HSE06 hybrid DFT predicts that the Pr vacancy in Sc₂Pr₂BaO₇ [P4₂/mnm] (remark: further charges may be stable; 4f levels left out) has a charge-state transition level (-1/-3) referenced to the VBM of 1.44 eV and a charge-state transition level (-1/-3) under the CBM of 3.74 eV.

r²SCAN with HSE06 band edges predicts that interstitial H in ScWN3 [P21/m] (remark: further charges may be stable) has a charge-state transition level (+1/-1) referenced to the VBM of 2.49 eV and a charge-state transition level (+1/-1) under the CBM of 0.09 eV.

r²SCAN with HSE06 band edges predicts that the Ba vacancy in BaZnO₂ (barium zincate) [P3₁21] (remark: further charges may be stable) has a charge-state transition level (-1/-2) referenced to the VBM of 1.00 eV and a charge-state transition level (-1/-2) under the CBM of 2.93 eV.

DD-RSH-CAM gives Na on Dy's site in NaDySe2 [R-3m] (remark: further charges may be stable; 4f levels left out) a charge-state transition level (0/-2) referenced to the VBM of 0.75 eV and a charge-state transition level (0/-2) under the CBM of 2.35 eV.

r²SCAN+rVV10 with HSE06 band edges gives a N atom occupying a Se lattice site in LaSe₂ (lanthanum diselenide) [P2₁/c] (4e site (0.5, 0.68, 0.38)) an acceptor ionization energy (0/-1) of 0.01 eV and a charge-state transition level (0/-1) under the CBM of 0.67 eV.

r²SCAN with HSE06 band edges gives a F atom occupying an O lattice site in Li₂Ti₆O₁₃ (lithium hexatitanate) [C2/m] (Wyckoff position 4i (0.16, 0, 0.9)) (remark: further charges may be stable) a charge-state transition level (+1/0) referenced to the VBM of 3.87 eV and a donor ionization energy (+1/0) of 0.76 eV.

HSE06 hybrid DFT predicts that interstitial O in normal spinel magnesium orthotitanate [Fd3̄m] has a charge-state transition level (+2/+1) referenced to the VBM of 0.58 eV, a charge-state transition level (+2/+1) under the CBM of 5.72 eV, a charge-state transition level (+1/0) referenced to the VBM of 1.29 eV, a donor ionization energy (+1/0) of 5.01 eV, a charge-state transition level (0/-2) referenced to the VBM of 3.79 eV and a charge-state transition level (0/-2) under the CBM of 2.51 eV.

PBE0 gives F at an interstitial site paired with a Sc atom occupying a Hf lattice site in monoclinic hafnium oxide [P2₁/c] (remark: the host may rearrange around Sc_Hf–F_i(-1); Sc_Hf–F_i can rearrange into a lower defect) a charge-state transition level (-1/-2) referenced to the VBM of 2.00 eV.